Computed values

| Crystal | Space group | Functional | Remark | Result |
|---|---|---|---|---|
| C4H6MnN6O3 | P21/c | r²SCAN+rVV10 | - | highest phonon frequency 3698 cm-1; mean phonon frequency 911 cm-1; Debye temperature of the mean phonon frequency 1747 K; widest phonon gap 1008 cm-1; zero point energy 169.4 meV/atom; isochoric specific heat at 298 K 1.16 J/(g K) |
| ClNa3O4W | P4/nmm, No. 129 | r²SCAN | - | highest phonon frequency 947 cm-1; mean phonon frequency 294 cm-1; Debye temperature of the mean phonon frequency 564 K; widest phonon gap 436 cm-1; zero point energy 54.7 meV/atom; isochoric specific heat at 298 K 0.524 J/(g K) |
| BaMnO8P2 | C2/m, No. 12 | r²SCAN+U | - | highest phonon frequency 1183 cm-1; highest longitudinal phonon frequency at gamma 1171 cm-1; mean phonon frequency 484 cm-1; Debye temperature of the mean phonon frequency 929 K; widest phonon gap 193 cm-1; zero point energy 90.0 meV/atom |
| Nb4O6Sr | P4/mmm, No. 123 | r²SCAN | may be too low, without LO-TO splitting | highest phonon frequency 748 cm-1 |
| AgCuO8S2 | C2/m, No. 12 | r²SCAN | may be too low, without LO-TO splitting | highest phonon frequency 1158 cm-1 |
| IrLa2NaO6 | P2_1/c, No. 14 | r²SCAN | - | highest phonon frequency 680 cm-1; mean phonon frequency 307 cm-1; Debye temperature of the mean phonon frequency 589 K; widest phonon gap 69 cm-1; zero point energy 57.1 meV/atom; isochoric specific heat at 298 K 0.344 J/(g K) |
| Ca7NiIr2O12 | R32 | r²SCAN+U | may be too low, without LO-TO splitting | highest phonon frequency 667 cm-1 |
| L21 CrGeRu2 | - | r²SCAN | may be too low, without LO-TO splitting | highest phonon frequency 340 cm-1 |
| Rb2Se2Te | Cmc2_1, No. 36 | r²SCAN+rVV10 | - | highest phonon frequency 218 cm-1; highest longitudinal phonon frequency at gamma 218 cm-1; mean phonon frequency 92 cm-1; Debye temperature of the mean phonon frequency 177 K; widest phonon gap 51 cm-1; zero point energy 17.1 meV/atom |
| C4H12Cl2FeO4 | P2_1/c, No. 14 | r²SCAN+rVV10 | - | highest phonon frequency 3506 cm-1; highest longitudinal phonon frequency at gamma 3506 cm-1; mean phonon frequency 1130 cm-1; Debye temperature of the mean phonon frequency 2168 K; widest phonon gap 1375 cm-1; zero point energy 210.2 meV/atom |
| BaAg2GeS4 | I222 | r²SCAN | - | highest phonon frequency 404 cm-1; highest longitudinal phonon frequency at gamma 404 cm-1; mean phonon frequency 170 cm-1; Debye temperature of the mean phonon frequency 325 K; widest phonon gap 77 cm-1; zero point energy 31.6 meV/atom |
| Cd2OS | Cmc21 | r²SCAN | - | highest phonon frequency 513 cm-1; highest longitudinal phonon frequency at gamma 512 cm-1; mean phonon frequency 203 cm-1; Debye temperature of the mean phonon frequency 389 K; widest phonon gap 34 cm-1; zero point energy 37.7 meV/atom |
| Mg2CoTa2O8 | C2/c | r²SCAN+U | - | highest phonon frequency 865 cm-1; mean phonon frequency 380 cm-1; Debye temperature of the mean phonon frequency 730 K; widest phonon gap 0 cm-1; zero point energy 70.8 meV/atom; isochoric specific heat at 298 K 0.404 J/(g K) |
| Mn2O4SeSr2 | Pnma, No. 62 | r²SCAN | - | highest phonon frequency 664 cm-1; mean phonon frequency 293 cm-1; Debye temperature of the mean phonon frequency 563 K; widest phonon gap 24 cm-1; zero point energy 54.6 meV/atom; isochoric specific heat at 298 K 0.429 J/(g K) |
| IrO5V | C2/c, No. 15 | r²SCAN | may be too low, without LO-TO splitting | highest phonon frequency 917 cm-1 |
| SbZr2 | I4/mmm, No. 139 | r²SCAN | - | highest phonon frequency 263 cm-1; mean phonon frequency 149 cm-1; Debye temperature of the mean phonon frequency 286 K; widest phonon gap 0 cm-1; zero point energy 27.7 meV/atom; isochoric specific heat at 298 K 0.235 J/(g K) |